DFT results

formula & symmetry & case & method & remark & result \\
\hline
Co6Pd & P-3m1 & - & MEAM (force field) & - & lowest zone-centre optic mode frequency (negative when imaginary) 33.67 cm-1 \\
tetragonal CdHgSe2 & P-4m2, tetragonal & in the unit cell of ZnHgSe2 & DFT-PBE & - & calculated energy gap 0.00 eV \\
orthorhombic CoPd3B2 & Fmm2, orthorhombic & in the unit cell of CoNi3B2 & DFT-PBE & - & electronic density of states near the Fermi level (within about 0.2 eV) 0.542 states/eV per atom; spin polarisation near the Fermi level -10.76 %; largest local spin magnetic moment μ_spin 0.256 μ_B \\
cubic IrSn2 & Fm-3m, cubic & external pressure of 3 GPa & DFT-PBEsol & without LO-TO splitting & ω_max(Γ) 159 cm-1 \\
Cd3Zn2S3Se2 & R3m & - & DFT-PBEsol & - & hole conductivity effective mass (directional harmonic mean) 0.247 m0 \\
WTe2 & - & atomically thin sheet, in-plane uniaxial ε = -1.6%, ⊥ shortest lattice translation & DFT-PBEsol & - & lowest zone-centre optic mode frequency (negative when imaginary) 122.1 cm-1 \\
hexagonal PtMoTe4 & P-6m2, hexagonal & +2% equibiaxial strain in (0001), other strain components zero & DFT-PBE & - & electronic density of states near the Fermi level (within about 0.2 eV) 0.531 states/eV per atom \\
tetragonal Ti3NbN4 & I4/mmm, tetragonal & (110)-plane biaxial strain: -0.5% & CHGNet 0.3.0 (machine-learned potential) & - & strain energy per atom 0.352 meV atom⁻¹; mean biaxial stress (tension positive) -1.122 GPa \\